hexagonal copper rhodium oxide CuRhO2 in P63/mmc | r2SCAN | elastic tensor component C11 237 GPa | elastic tensor component C12 110 GPa | elastic tensor component C13 159 GPa | elastic tensor component C33 428 GPa | elastic tensor component C44 26.6 GPa
Ni(O2)2F2 in Pca21 | r²SCAN+rVV10 | elastic tensor component C44 4.8 GPa | elastic tensor component C55 9.7 GPa | elastic tensor component C66 5.8 GPa
orthorhombic intermetallic Hf2Ti3In3 in Immm | r2SCAN | elastic tensor component C44 75.2 GPa | elastic tensor component C55 74.9 GPa | elastic tensor component C66 79.4 GPa
triclinic Ca4Ti3SnSi4O20 in P-1 | r2SCAN | elastic tensor component C44 80.2 GPa | elastic tensor component C55 72.1 GPa | elastic tensor component C66 87.8 GPa | elastic tensor component C14 3.0 GPa | elastic tensor component C15 -36.9 GPa | elastic tensor component C16 -44.7 GPa
triclinic C12H33F12N6NaO12Si2 in P-1 | r²SCAN+rVV10 | elastic tensor component C11 49.9 GPa | elastic tensor component C12 28.2 GPa | elastic tensor component C13 17.1 GPa | elastic tensor component C22 57.5 GPa | elastic tensor component C23 25.3 GPa | elastic tensor component C33 39.6 GPa
Ca2VO3(AsO4) in Cm | r2SCAN | elastic tensor component C11 155 GPa | elastic tensor component C12 52.5 GPa | elastic tensor component C13 66.4 GPa | elastic tensor component C22 110 GPa | elastic tensor component C23 73.6 GPa | elastic tensor component C33 119 GPa
CuAg9 in P4/mmm | r2SCAN | elastic tensor component C11 154 GPa | elastic tensor component C12 71.2 GPa | elastic tensor component C13 97.1 GPa | elastic tensor component C33 125 GPa | elastic tensor component C44 46.2 GPa | elastic tensor component C66 19.0 GPa
Cu(AsF6)F in Imma | r2SCAN | elastic tensor component C44 12.6 GPa | elastic tensor component C55 14.8 GPa | elastic tensor component C66 9.1 GPa